Computed values

Calculations on tetragonal FeMnAs [P4_2/nmc] (keeping the LiMnAs lattice) with DFT (PBE) yield a density of states within about 0.4 eV of the Fermi level of 0.678 states/eV per atom, a spin polarisation near the Fermi level of -59.27 % and a largest spin moment on one atom of 4.182 μB. When unstrained FeMnAs (tetragonal, P4/nmm) is measured, the ordered moment is 3.6 μB (for Mn, 290 K). With AM05, we obtain for W2RuIrO8 [Cmm2] (remark: doubtful) a density of states within about 0.4 eV of the Fermi level of 0.345 states/eV per atom. With PBE+D3(BJ), we obtain for pyrite copper disulfide (P21 starting geometry) a density of states within about 0.4 eV of the Fermi level of 0.472 states/eV per atom and an energy relative to the Pnnm structure of -1.88 meV/atom. With rev-vdW-DF2, we obtain for ZrTi3S4Se4 [P3m1] a density of states within about 0.4 eV of the Fermi level of 0.280 states/eV per atom. Calculations on NaCl-type zinc telluride with PBE+D3(BJ) yield a density of states within about 0.4 eV of the Fermi level of 0.416 states/eV per atom and an energy relative to the wurtzite structure of 201.2 meV/atom. Calculations on monoclinic Hf5Ti3N8 [C2/m] ([010]–[001] shear strain: +3.6%) with AM05 yield a density of states within about 0.4 eV of the Fermi level of 0.353 states/eV per atom. With DFT (PBE), we obtain for tetragonal HfSn3Se8 [P-4m2] (external pressure of 8 GPa) (remark: doubtful: the average over energy may be far from the value at the Fermi level itself, and can even change the other way) a density of states within about 0.4 eV of the Fermi level of 0.217 states/eV per atom. With PW91, we obtain for hexagonal Fe3TlTe3 [P6_3/m] a density of states within about 0.4 eV of the Fermi level of 0.655 states/eV per atom, a spin polarisation near the Fermi level of 39.89 % and a largest spin moment on one atom of 2.126 μB. With DFT (PBE), we obtain for monoclinic Co2Ni2SiGe [Pm] (uniaxial strain ε = -0.75% along [001]) a density of states within about 0.4 eV of the Fermi level of 0.783 states/eV per atom, an energy relative to the unstrained cell of 0.376 meV/atom and a uniaxial stress, positive in tension of -1.520 GPa. Calculations on RuAl2N3 [Pmmn] with DFT (r2SCAN) yield a density of states within about 0.4 eV of the Fermi level of 0.319 states/eV per atom. Calculations on orthorhombic zirconium ditelluride [Cmc2_1] with PBE+D3(BJ) yield a density of states within about 0.4 eV of the Fermi level of 0.337 states/eV per atom and an energy relative to the Cmce structure of -7.68 meV/atom. With PBE+D3(BJ), we obtain for Ta2W2Se5Te3 [P3m1] (-0.75% biaxial strain in the (0001) plane) (remark: doubtful: the average over energy may be far from the value at the Fermi level itself, and can even change the other way) a density of states within about 0.4 eV of the Fermi level of 0.444 states/eV per atom. With PW91, we obtain for hexagonal Ta5P6 [P6_3/mcm] a density of states within about 0.4 eV of the Fermi level of 0.397 states/eV per atom. With DFT (PBE), we obtain for SnTe2 [Fd-3m] a density of states within about 0.4 eV of the Fermi level of 0.639 states/eV per atom. Calculations on trigonal GeSiCSn [P3m1] with rev-vdW-DF2 yield a density of states within about 0.4 eV of the Fermi level of 0.172 states/eV per atom. With PBE+D3(BJ), we obtain for hexagonal TaWMo2S8 [P-6m2] (remark: doubtful) a density of states within about 0.4 eV of the Fermi level of 0.173 states/eV per atom.